Simulation summary

Formula  Space group  Case  Theory  Remark  Result
rutile GeO2  P42/mnm  Al on Ge's site next to Si on Ge's site, in its lowest form at each charge  DD-r2SCAN  not checked against measurements  minimum principal component of the elastic dipole tensor, charge state -1, Fermi level at the valence band maximum (positive for expansion) -10.9 eV; intermediate principal value of the elastic dipole tensor (positive = expansive) for charge state -1, Fermi level at the VBM -8.0 eV; P1 in the -1 charge state for EF = Ev (elastic dipole principal values ordered P1 ≥ P2 ≥ P3, positive for dilatation of the crystal) -5.2 eV
wurtzite GaN  P6_3mc  cadmium-calcium pair (Cd_Ga–Ca_Ga), lowest-energy structure taken separately for each charge  HSE06 hybrid DFT  the spin is unsure; not checked against measurements  minimum principal component of the elastic dipole tensor, charge state +1, Fermi level at the valence band maximum (positive for expansion) 20.5 eV; intermediate principal value of the elastic dipole tensor (positive = expansive) for charge state +1, Fermi level at the VBM 24.4 eV; P1 in the +1 charge state for EF = Ev (elastic dipole principal values ordered P1 ≥ P2 ≥ P3, positive for dilatation of the crystal) 30.6 eV
HfO4Zr  Pc  scandium-scandium pair (Sc_Hf–Sc_Hf), atomically ordered alloy, global-minimum geometry for each charge state q  DD-r2SCAN  the pair may not be bound; not checked against measurements  minimum principal component of the elastic dipole tensor, charge state -2, Fermi level at the valence band maximum (positive for expansion) -1.3 eV; intermediate principal value of the elastic dipole tensor (positive = expansive) for charge state -2, Fermi level at the VBM 5.7 eV; P1 in the -2 charge state for EF = Ev (elastic dipole principal values ordered P1 ≥ P2 ≥ P3, positive for dilatation of the crystal) 6.5 eV
HfSiO4  I41/amd  F on O's site next to P on Si's site, in its lowest form at each charge  HSE06 hybrid DFT  the pair may not be bound; not checked against measurements  minimum principal component of the elastic dipole tensor, charge state +2, Fermi level at the valence band maximum (positive for expansion) -0.4 eV; intermediate principal value of the elastic dipole tensor (positive = expansive) for charge state +2, Fermi level at the VBM 1.1 eV; P1 in the +2 charge state for EF = Ev (elastic dipole principal values ordered P1 ≥ P2 ≥ P3, positive for dilatation of the crystal) 5.4 eV